Calculations on Tl3VO6 [Cm] with r2SCAN+rVV10 yield a density of 7.22 g/cm³, an energy above competing phases of 189 meV/atom and a cohesive energy of 4.20 eV/atom.

With r2SCAN+rVV10, we obtain for Al2SnTe4 [P4/n] a density of 5.10 g/cm³ and a cohesive energy of 3.42 eV/atom.

With r2SCAN, we obtain for La2AgTl [P4/mmm] a density of 8.29 g/cm³, a cohesive energy of 3.60 eV/atom and a states at Fermi level of 0.724 per eV per atom.

Calculations on LiFeO(AsO4) [P2/c] with r2SCAN+U yield a density of 3.82 g/cm³ and an energy above competing phases of 193 meV/atom.

With r2SCAN, we obtain for Ba2ScOsO6 [Cmcm] a density of 7.40 g/cm³, an energy above competing phases of 22 meV/atom and a cohesive energy of 6.10 eV/atom.

With r2SCAN, we obtain for Ca2Ir3Al [R-3m] a density of 10.65 g/cm³ and a states at Fermi level of 0.619 per eV per atom.

With r2SCAN, we obtain for Fe2AlSi [Fm-3m] a density of 6.48 g/cm³, an energy above competing phases of 31 meV/atom, a cohesive energy of 4.64 eV/atom and a states at Fermi level of 0.63 per eV per atom.

With r2SCAN, we obtain for Hf2OsB2 [P4/mbm] a density of 14.80 g/cm³, an energy above competing phases of 61 meV/atom, a cohesive energy of 7.54 eV/atom and a states at Fermi level of 0.20 per eV per atom.

Calculations on ZnPt(CN)3 [C2/m] with r2SCAN yield a density of 4.31 g/cm³ and a cohesive energy of 5.42 eV/atom.

With r2SCAN+rVV10, we obtain for K4Sr3Bi3Se10 [C2/m] a density of 5.02 g/cm³, a cohesive energy of 3.53 eV/atom and a states at Fermi level of 0.688 per eV per atom.

Calculations on HfZrFe4 [F-43m] with r2SCAN yield a density of 9.29 g/cm³, a cohesive energy of 5.34 eV/atom and a states at Fermi level of 0.548 per eV per atom.

With r2SCAN, we obtain for NiF4 [Cmce] (spin-paired calculation) a density of 4.06 g/cm³, a cohesive energy of 3.15 eV/atom and a states at Fermi level of 0.584 per eV per atom.

With PBE, we obtain for Na3PO4 [Pmn21] a density of 2.41 g/cm³, an energy above competing phases of -137 meV/atom and a cohesive energy of 4.57 eV/atom. Experiment gives Na3PO4 (P-421c) a cohesive energy of 3550.7 kJ/mol, or 4.6 eV per atom (298 K).

Calculations on Th3NbIn2Sn3 [Cmcm] with r2SCAN yield a density of 9.48 g/cm³, a cohesive energy of 4.77 eV/atom and a states at Fermi level of 0.377 per eV per atom.

Calculations on RbSbF6 [R-3] with r2SCAN+rVV10 yield a density of 4.35 g/cm³, an energy above competing phases of -271 meV/atom and a cohesive energy of 3.95 eV/atom.

With r2SCAN+rVV10, we obtain for Rb3TaTe4 [I-43m] a density of 4.73 g/cm³ and a cohesive energy of 3.54 eV/atom.

Calculations on Sc2Ni3Si4 [Cmce] with PBE yield a density of 5.09 g/cm³, a cohesive energy of 5.29 eV/atom and a states at Fermi level of 0.52 per eV per atom.

Calculations on SrZnOF2 [Cmcm] with r2SCAN+rVV10 yield a density of 5.32 g/cm³ and a cohesive energy of 4.66 eV/atom.

Calculations on Mn7Bi8 [P-3m1] with r2SCAN+rVV10 yield a density of 9.29 g/cm³, an energy above competing phases of 26 meV/atom, a cohesive energy of 2.99 eV/atom and a states at Fermi level of 0.33 per eV per atom.

Calculations on Sc3Ni3BeSi2 [P-62m] with r2SCAN yield a density of 4.86 g/cm³, an energy above competing phases of 75 meV/atom, a cohesive energy of 5.02 eV/atom and a states at Fermi level of 0.54 per eV per atom.

With r2SCAN+rVV10, we obtain for Cs2FeO4 [P-3m1] a density of 4.36 g/cm³, an energy above competing phases of -108 meV/atom and a cohesive energy of 4.14 eV/atom.

Calculations on LaI9 [R-3c] with r2SCAN+rVV10 yield a density of 4.44 g/cm³ and a cohesive energy of 2.31 eV/atom.

Calculations on Mn6P2Se3 [R3m] with r2SCAN+rVV10 yield a density of 5.28 g/cm³, an energy above competing phases of 37 meV/atom and a cohesive energy of 4.01 eV/atom.

With r2SCAN+rVV10, we obtain for Li4CaEuPb2 [P4/mmm] a density of 6.07 g/cm³, an energy above competing phases of 4 meV/atom, a cohesive energy of 2.67 eV/atom and a states at Fermi level of 0.07 per eV per atom.